Computed values

gas-phase formation of W(SiCl3)Cl4 and HCl from WCl5 and SiHCl3 by silylation
functional: transition-state theory with Eckart tunneling on ωB97M-V//ωB97X-D3(BJ) (ωB97X-V for some structures)
remark: not checked against measurements; strong spin-orbit coupling is left out
log10(k∞/cm³ molecule⁻¹ s⁻¹) at 100 °C: -33.7
log10(k∞/cm³ molecule⁻¹ s⁻¹) at 200 °C: -29.6
log10(k∞/cm³ molecule⁻¹ s⁻¹) at 300 °C: -26.9
log10(k∞/cm³ molecule⁻¹ s⁻¹) at 400 °C: -25.0

AlH(CH3)2 + SiCl4 → AlH(CH3)Cl + SiCl3CH3 (gas-phase ligand exchange)
functional: transition-state theory with Eckart tunneling on r²SCAN-D4//ωB97X-D3(BJ)
remark: not checked against measurements
log10(k∞/cm³ molecule⁻¹ s⁻¹) at 100 °C: -26.1
log10(k∞/cm³ molecule⁻¹ s⁻¹) at 200 °C: -23.8
log10(k∞/cm³ molecule⁻¹ s⁻¹) at 300 °C: -22.3
log10(k∞/cm³ molecule⁻¹ s⁻¹) at 400 °C: -21.2

gas-phase addition reaction of WO2Cl2 with CH4 giving W(CH3O)(OH)Cl2
functional: transition-state theory with Eckart tunneling on PW6B95-D3(BJ)//ωB97X-D3(BJ)
remark: not checked against measurements; needs a change of spin, so may be far slower; may be far slower at low pressure; a path in another spin may be far faster; strong spin-orbit coupling is left out
singlet-channel log₁₀[k∞(100 °C)/(cm³ molecule⁻¹ s⁻¹)]: -65.5
singlet-channel log₁₀[k∞(200 °C)/(cm³ molecule⁻¹ s⁻¹)]: -54.3
singlet-channel log₁₀[k∞(300 °C)/(cm³ molecule⁻¹ s⁻¹)]: -47.1
singlet-channel log₁₀[k∞(400 °C)/(cm³ molecule⁻¹ s⁻¹)]: -41.9

gas-phase abstraction reaction of SiHCl3 with SiCl3 to give SiHCl2 and SiCl4
functional: transition-state theory with Eckart tunneling on r²SCAN-D4//ωB97X-D3(BJ)
log10(k∞/cm³ molecule⁻¹ s⁻¹) at 100 °C: -21.7
log10(k∞/cm³ molecule⁻¹ s⁻¹) at 200 °C: -20.0
log10(k∞/cm³ molecule⁻¹ s⁻¹) at 300 °C: -19.0
log10(k∞/cm³ molecule⁻¹ s⁻¹) at 400 °C: -18.2